Computed values

* monoclinic Hf$_{2}$TeSe$_{4}$S$_{2}$ (space group C2): r²SCAN+rVV10 mean Hf-site bond distance (CN = 6) 2.638 Å
* monoclinic HfPt$_{2}$S$_{6}$ (space group C2/m): r²SCAN+D3(BJ) mean Hf-site bond distance (CN = 6) 2.536 Å
* monoclinic Mg$_{2}$HfTaN$_{4}$ (space group P2/m): r2SCAN mean Hf-site bond distance (CN = 6) 2.197 Å
* monoclinic BaHfAs$_{2}$O$_{8}$ (space group C2/m): r2SCAN mean Hf-site bond distance (CN = 6) 2.068 Å
* monoclinic SnHfSi$_{2}$O$_{7}$ (space group C2): r2SCAN mean Hf-site bond distance (CN = 6) 2.095 Å